two-step (AB) thermal ALD of Pt on single-crystal Pt(111), A = Pt(CH$_{2}$CHCH$_{2}$)$_{2}$, B = N$_{2}$O, doses: 10 Pa for 2 s then 100 Pa for 10 s, with 5 s purges
functional: a mean-field microkinetic model on RPBE//rev-vdW-DF2 (worse than guessing on published processes)
remark: this model missed its lab check; the precursor already loosens a ligand as it lands; the model has no sink for the precursor's carbon, so any that stays limits growth; no growth of Pt, with solid C favoured; that may be false, as this functional puts deposition too far uphill
net areal density of Pt atoms added per cycle at 100 °C: 0.00 atoms/nm²